Computed values

1. dititanium nitride (Ti<sub>2</sub>N) (space group P4<sub>2</sub>/mnm, tetragonal), Ta<sub>i</sub> migration: r2SCAN m_Ta, lowest-energy state 0.0 μ_B, ΔV<sub>rel</sub> (ground state) 13.7 Å³, nearest tantalum-nitrogen separation in the lowest-energy state 2.08 Å
2. WSi2 (space group I4/mmm), Ta migration by the interstitial mechanism: r2SCAN m_Ta, lowest-energy state 0.0 μ_B, ΔV<sub>rel</sub> (ground state) 30.9 Å³, nearest tantalum-silicon separation in the lowest-energy state 2.49 Å, nearest tantalum-tungsten separation in the lowest-energy state 3.22 Å